Crystal & System & Method & Remark & Bulk-based ionization potential (IP) of the surface with higher E_vac [eV] & Bulk-referenced ionization potential on the side with the lower vacuum level [eV] \\
\hline
antipolar Pbca Hf₀.₅Zr₀.₅O₂ (201) slab in vacuum (8 cation layers) & 6 H₂O adsorbed on each side of the slab per 75 Å² cell, Hf and Zr on alternating planes, indexed to a 10.0 × 5.2 × 5.1 Å bulk cell & one-shot HSE06 on r2SCAN+rVV10 orbitals and geometries & this method missed its lab check; some molecules are loosely bound and turn easily; sensitive to the arrangement of H; the k-mesh can miss a band edge & 7.75 & 7.53 \\